With r2SCAN meta-GGA, we obtain for the (01-12) surface of K2PbCr2O8 [R-3m] (ending in O over K, from the bulk band edges) an IP of 6.53 eV. Calculations on the H interstitial in Al$_2$Sr$_5$Sb$_6$ [Pnma] (under the most favorable growth conditions for the defect) with r2SCAN+rVV10 with HSE06 band edges (remark: further charges may be stable) yield a formation energy ΔE$_f$ with the Fermi level at the center of the bandgap of 1.14 eV. Calculations on the (101) surface of Nb2RuPtSn2 [I-42d] (ending in half a plane of Pt over NbSn and Ru) with r2SCAN meta-GGA yield a work function Φ of 4.31 eV. Calculations on the (10-11) surface of SnHgBa [P6$_3$/mmc] (top layer half a plane of Ba, then Hg) with r2SCAN meta-GGA yield a surface relaxation Δz of the outer Ba atoms (relative to the slab center, outward positive) of -0.39 angstrom. With r2SCAN meta-GGA, we obtain for the (001) surface of GaInBa [C2/m] (top layer Ba, then In) a surface energy of 0.46 J/m^2. With r2SCAN+rVV10 with HSE06 band edges, we obtain for Te on S's site in Cu2CdSnTe3S [Cm] (in the growth that favours it most) a formation energy ΔE$_f$ with the Fermi level at the center of the bandgap of -0.03 eV. With r2SCAN meta-GGA, we obtain for Ge migration by the vacancy mechanism in SiC [P63mc] (4H, on Si's site, paired with a vacancy of Si, charge -2, unpaired electrons: 2) a migration barrier in the (0 0 1) plane of 3.04 eV, a maximum saddle-point energy of jumps in which the solute moves of 2.85 eV and an upper limit of the migration energy for three-dimensional diffusion of 4.13 eV. With DD-RSH-CAM, we obtain for a S monovacancy in CuY$_3$SiS$_7$ [P6$_3$] (6c (0.11, 0.58, 0.74)) (remark: further charges may be stable) a (+2/0) defect level above the top of the valence band of 1.65 eV and a (+2/0) defect level below the bottom of the conduction band of 1.48 eV. Calculations on the (10-10) surface of wurtzite InAs (top layer InAs, then InAs, from the bulk band edges) with HSE06 hybrid DFT yield an electron affinity χ of 4.72 eV. Experiment gives InAs (phase not stated) an electron affinity of 4.9 eV (vacuum-cleaved surface). With r2SCAN meta-GGA, we obtain for the (101) surface of IrLa$_2$O$_5$ [I4/m] (top layer O, then O and La) an Ir magnetic moment (topmost sites, within atomic spheres) of 1.10 Bohr magnetons. With r2SCAN with HSE06 band edges, we obtain for an As monovacancy in β-LiAsSe$_2$ (under the most favorable growth conditions for the defect) a formation energy ΔE$_f$ with the Fermi level at the center of the bandgap of 0.83 eV. With HSE06 hybrid DFT, we obtain for an As monovacancy in alpha-Mg$_3$As$_2$ (position 8a, x/a = 0, y/b = 0, z/c = 0) a (+3/+2) defect level above the top of the valence band of 0.45 eV, a (+3/+2) defect level below the bottom of the conduction band of 1.60 eV, a (+2/+1) defect level above the top of the valence band of 0.51 eV, a (+2/+1) defect level below the bottom of the conduction band of 1.54 eV, a (+1/0) defect level above the top of the valence band of 1.84 eV and a donor ionization energy (+1/0) of 0.21 eV. Calculations on an O-on-F substitution in ZnBaF$_4$ [Cmc2$_1$] (position 4a, x/a = 0, y/b = 0.47, z/c = 0.36) with HSE06 hybrid DFT yield a (+1/0) defect level above the top of the valence band of 0.69 eV, a donor ionization energy (+1/0) of 6.45 eV, an acceptor ionization energy (0/−1) of 2.73 eV and a (0/−1) defect level below the bottom of the conduction band of 4.41 eV. Calculations on the (110) surface of NaEu(C$_2$O$_4$)(SO$_3$)·3H$_2$O [P-1] (top layer O (out of OH$_2$), then H, OS, O, 2 H (out of OH$_2$) and H, from the bulk band edges) with HSE06 hybrid DFT yield an electron affinity χ of 5.09 eV. With r2SCAN meta-GGA, we obtain for the (110) surface of V5S4 [I4/m] (ending in S over V) a surface energy of 0.68 J/m^2. With HSE06 hybrid DFT, we obtain for the (001) surface of HfSe$_3$ [P2$_1$/m] (top layer 2 Se, then Hf, from the bulk band edges) an IP of 5.77 eV. With r2SCAN with HSE06 band edges, we obtain for a C-on-N substitution in WScN$_3$ [P2$_1$/m] (2e (0.63, 0.25, 0.11), μ$_i$ from equilibrium with the host's decomposition phases) (remark: further charges may be stable) an E$_f$(q = +3, E$_F$ = E$_{VBM}$) of 2.11 eV, an E$_f$(q = +2, E$_F$ = E$_{VBM}$) of 2.45 eV, an E$_f$(q = +1, E$_F$ = E$_{VBM}$) of 3.16 eV, an E$_f$(q = 0, E$_F$ = E$_{VBM}$) of 3.84 eV and an E$_f$(q = -1, E$_F$ = E$_{VBM}$) of 4.83 eV. Calculations on a F-on-S substitution in AlAg$_2$BS$_4$ [I-4] with r2SCAN with HSE06 band edges yield a (−1/−3) defect level above the top of the valence band of 3.15 eV and a (−1/−3) defect level below the bottom of the conduction band of 0.07 eV. With HSE06 hybrid DFT, we obtain for a native O interstitial in α-Al$_2$O$_3$ [R-3c] (remark: shallow levels aren't counted) a min. stable charge state of -2 e. With r2SCAN meta-GGA, we obtain for the (100) surface of Y3Pd [Pnma] (ending in Y over Pd) a directionally averaged tensile surface stress of 1.1 N/m. Calculations on an Y-on-Zr substitution paired with a La-on-Zr substitution in baddeleyite (ZrO$_2$) with HSE06 hybrid DFT (remark: the host may rearrange around La_Zr–Y_Zr(+1)) yield a (+1/0) defect level above the top of the valence band of 0.46 eV and a donor ionization energy (+1/0) of 4.75 eV. With DD-RSH-CAM, we obtain for a Br monovacancy in Rb$_2$OHBr [P2$_1$/m] a (+1/0) defect level above the top of the valence band of 5.87 eV, a donor ionization energy (+1/0) of 1.78 eV, an acceptor ionization energy (0/−1) of 7.22 eV and a (0/−1) defect level below the bottom of the conduction band of 0.43 eV. With r2SCAN with HSE06 band edges, we obtain for a La-on-Sr substitution in W$_2$Sr$_3$O$_9$ [C2/c] (at (0, 0.24, 0.25), Wyckoff 4e, for the growth condition that minimizes the defect's E$_f$) (remark: further charges may be stable) a formation energy ΔE$_f$ with the Fermi level at the center of the bandgap of -1.35 eV. With r2SCAN with HSE06 band edges, we obtain for a Tm-on-Sr substitution in Ti$_2$Sr$_5$N$_6$ [C2/c] (8f (0.16, 0.38, 0.72), growth conditions giving the lowest defect formation energy) (remark: further charges may be stable) a formation energy ΔE$_f$ with the Fermi level at the center of the bandgap of 0.46 eV.